Computed values

PBE0-D3(BJ) gives gaseous Li(mmp) (mmp: 1-methoxy-2-methyl-2-propoxo) a d_min(Li-O), central atom to ligand of 1.695 angstrom, a d_max(Li-O), center to ligand of 1.906 angstrom, a partial charge on the central Li from IAO population analysis of 0.88 e and a q_Bader(Li), central atom of 0.91 e.